O2 adsorbed on TiN(111) terminated by a complete O layer on the sites of the next N layer (coverage 1.08 per nm², reacted: split into 2 × O (on Ti), 1 O-O bond opened) was studied in rev-vdW-DF2 (remark: not checked against measurements; an idealized termination; other products may be lower), where its reactive adsorption energy from the gas (negative if exothermic) equals -4.09 eV. Within r2SCAN+rVV10, SiH2Cl2 adsorbed on bare α-Al2O3(0001) (coverage 0.73 per nm², reacted: split into SiH2 (on O) and 2 × Cl (on Al), 2 Si-Cl bonds opened) (remark: not checked against measurements; other products may be lower) is found to have a reactive adsorption energy from the gas (negative if exothermic) of -3.14 eV. CO2 adsorbed at the a-Si3N4 surface with 4.3 nm⁻² NH2 and 4.3 nm⁻² NH (coverage 0.86 per nm², reacted: CH2NO2 (with NH2 from the surface, on Si)) was studied in ωB97M-V//r2SCAN+rVV10 (remark: not checked against measurements; one small patch, and a learned potential made the glass; the surface is metastable, as it has a lower form; other products may be lower), where its reactive adsorption energy from the gas (negative if exothermic) equals -0.78 eV. Within HSE06-D3//r2SCAN+rVV10, TiCl4/hydroxylated bixbyite Y2O3(111), bridging OH density 3.1 nm⁻² (coverage 0.52 per nm², reacted: split into TiCl3 (on O and Y) and Cl (on Y), 1 Ti-Cl bond opened) (remark: not checked against measurements; other products may be lower) is found to have a reactive adsorption energy from the gas (negative if exothermic) of -5.45 eV. O2 adsorbed on bare Si0.5Ge0.5(100), with buckled dimers (p(2×2)) (coverage 0.82 per nm², reacted: split into O (on Si) and O (on Ge and Si), 1 O-O bond opened) was studied in r2SCAN+rVV10 (remark: this method missed its lab check; one random arrangement of the alloy; other products may be lower), where its reactive adsorption energy from the gas (negative if exothermic) equals -7.37 eV. Hf(NMe2)4 adsorbed on hydroxylated wurtzite ZnO(10-10), with 3.0 terminal OH, 3.0 bridging OH and 3.0 H2O per nm² (coverage 0.75 per nm², reacted: HfC8H25N4 (with H from the surface, on O)) was studied in r2SCAN+rVV10 (remark: not checked against measurements; other products may be lower), where its reactive adsorption energy from the gas (negative if exothermic) equals -2.48 eV. AlHMe2 adsorbed on bare NiSi(010), in the setting Pnma, whose b is the shortest axis (coverage 0.89 per nm², reacted: split into AlCH4 (on Ni and Si) and CH3 (on Si), 1 Al-C bond opened) was studied in rev-vdW-DF2 (remark: not checked against measurements; the thin slab distorts; counts from the monomer, though the vapour can be largely dimers; the surface is metastable, as it has a lower form; other products may be lower), where its reactive adsorption energy from the gas (negative if exothermic) equals -2.80 eV. Within rev-vdW-DF2, Si2H6 on an otherwise clean Co(0001) surface (coverage 1.19 per nm², reacted: split into Si2H4 (on Co) and 2 × H (on Co), 2 Si-H bonds opened) (remark: the same calculation in r2SCAN+rVV10 missed its lab check; other products may be lower) is found to have a reactive adsorption energy from the gas (negative if exothermic) of -3.75 eV. O2/α-cristobalite SiO2(101), surface groups: 2.4 OSiMe3 nm⁻² + 2.4 OH nm⁻² (coverage 0.61 per nm², reacted: CH3O2 (with CH3 from the surface, on Si)) was studied in r2SCAN+rVV10 (remark: not checked against measurements; one of several forms of this termination; other products may be lower), where its reactive adsorption energy from the gas (negative if exothermic) equals -1.96 eV. Within r2SCAN+rVV10, SiCl4 on an otherwise clean Ru(0001) surface (coverage 0.99 per nm², reacted: split into SiCl3 (on Ru) and Cl (on Ru), 1 Si-Cl bond opened) (remark: this method missed its lab check; other products may be lower) is found to have a reactive adsorption energy from the gas (negative if exothermic) of -3.33 eV. NF3 adsorbate on a hydroxylated monoclinic HfO2(-111) surface with terminal and bridging OH coverages of 2.3 and 2.3 per nm², respectively (coverage 0.76 per nm², reacted: split into NF (on O) and 2 × F (on Hf), 2 F-N bonds opened) was studied in RPBE-D3//r2SCAN+rVV10 (remark: not checked against measurements; other products may be lower), where its reactive adsorption energy from the gas (negative if exothermic) equals -3.93 eV. Within ωB97M-V//r2SCAN+rVV10, AlMe2Cl adsorbed on bare β-Ga2O3(010) (coverage 0.73 per nm², reacted: split into AlCH3Cl (on Ga and O) and CH3 (on Ga), 1 Al-C bond opened) (remark: not checked against measurements; counts from the monomer, though the vapour can be largely dimers; the surface is metastable, as it has a lower form; other products may be lower) is found to have a reactive adsorption energy from the gas (negative if exothermic) of -5.17 eV. clean p(2×2) Si(100) with tilted (buckled) surface dimers and adsorbed Si2H6 (coverage 0.85 per nm², reacted: split into 2 × SiH3 (on Si), 1 Si-Si bond opened) was studied in ωB97M-V//r2SCAN+rVV10 (remark: the same calculation in r2SCAN+rVV10 missed its lab check; other products may be lower), where its reactive adsorption energy from the gas (negative if exothermic) equals -2.68 eV. Within r2SCAN+rVV10, NF3/(2×2)-O/Ir(111) with a quarter monolayer of fcc-site O (coverage 0.98 per nm², reacted: split into NO (with O from the surface, unbound) and 3 × F (on Ir), 3 F-N bonds opened) (remark: not checked against measurements; other products may be lower) is found to have a reactive adsorption energy from the gas (negative if exothermic) of -3.67 eV. SnCl4 on an otherwise clean Cu(111) surface (coverage 1.14 per nm², reacted: split into SnCl2 (on Cu) and 2 × Cl (on Cu), 2 Sn-Cl bonds opened) was studied in rev-vdW-DF2 (remark: the same calculation in r2SCAN+rVV10 missed its lab check), where its reactive adsorption energy from the gas (negative if exothermic) equals -3.21 eV. Within RPBE, HF adsorbed on bare Ta(110) (coverage 0.81 per nm², reacted: split into F (on Ta) and H (on Ta), 1 F-H bond opened) (remark: the same calculation in r2SCAN+rVV10 missed its lab check; other products may be lower) is found to have a reactive adsorption energy from the gas (negative if exothermic) of -2.47 eV. H2O2 on an otherwise clean W(110) surface (coverage 0.88 per nm², reacted: split into 2 × OH (on W), 1 O-O bond opened) was studied in r2SCAN+rVV10 (remark: this method missed its lab check; other products may be lower), where its reactive adsorption energy from the gas (negative if exothermic) equals -6.57 eV. Within r2SCAN+rVV10, InMe3 adsorbed on Ge(100)-(2×1), with one Cl on each dimer atom (coverage 0.78 per nm², reacted: split into InC2H6Cl (with Cl from the surface, unbound) and CH3 (on Ge), 1 In-C bond opened) (remark: not checked against measurements; other products may be lower) is found to have a reactive adsorption energy from the gas (negative if exothermic) of -1.91 eV. Within r2SCAN+rVV10, SiH2I2 adsorbed on a bare anatase TiO2(101) slab (coverage 0.86 per nm², reacted: split into SiH2I (on O and Ti) and I (on Ti), 1 I-Si bond opened) (remark: not checked against measurements; other products may be lower) is found to have a reactive adsorption energy from the gas (negative if exothermic) of -1.65 eV. Within RPBE-D3//r2SCAN+rVV10, NF3 on hydroxylated h-La2O3(0001) (10.0 OH/nm²) (coverage 0.83 per nm², reacted: split into NF2 (unbound) and F (on La), 1 F-N bond opened) (remark: not checked against measurements; one of several forms of this termination; the surface is metastable, as it has a lower form; other products may be lower) is found to have a reactive adsorption energy from the gas (negative if exothermic) of -0.48 eV. Within RPBE, HF over Mo(110) half covered by a (2×1) O adlayer in threefold hollows (coverage 0.89 per nm², reacted: split into F (on Mo) and H (on Mo), 1 F-H bond opened) (remark: not checked against measurements; other products may be lower) is found to have a reactive adsorption energy from the gas (negative if exothermic) of -0.86 eV. NF3/AlN(10-10), clean surface (coverage 1.08 per nm², reacted: split into N (on N) and 3 × F (on Al), 3 F-N bonds opened) was studied in RPBE-D3//r2SCAN+rVV10 (remark: not checked against measurements; other products may be lower), where its reactive adsorption energy from the gas (negative if exothermic) equals -10.22 eV. Within vdW-DF2, adsorption structure of B2H6 on unterminated cubic TaN(100), distorted (coverage 0.65 per nm², reacted: 1 of its B on 1 N and 1 Ta, 2 of its H on 1 Ta, 1 of its B on 1 Ta, rearranged, and in the adsorbate 1 B-H bond opened) (remark: the same calculation in r2SCAN+rVV10 missed its lab check; the thin slab distorts; the surface is metastable, as it has a lower form; other products may be lower) is found to have a reactive adsorption energy from the gas (negative if exothermic) of -1.38 eV. Within rev-vdW-DF2, O3 on an otherwise clean Pd(111) surface (coverage 0.95 per nm², reacted: split into O2 (on Pd) and O (on Pd), 1 O-O bond opened) (remark: the same calculation in r2SCAN+rVV10 missed its lab check; other products may be lower) is found to have a reactive adsorption energy from the gas (negative if exothermic) of -3.68 eV.